An O atom (bonded to 2 In and 1 Zn; 3.61 Å from the defect) at an O vacancy holding two H (charge 0; as two H on metals; the missing O was bonded to 2 In and 1 Ga; nearest metals Ga at 1.8 Å, In at 2.3 Å, Zn at 2.8 Å, In at 2.9 Å and Zn at 3.5 Å) in a-InGaZnO₄ (cooling rate 270 K/ps) was studied in r²SCAN (remark: such values missed their lab check; a learned potential made the glass; includes a lasting rearrangement of the glass), where its ¹⁷O quadrupole coupling constant (C_Q) equals 4.24 MHz and its ηQ equals 0.61.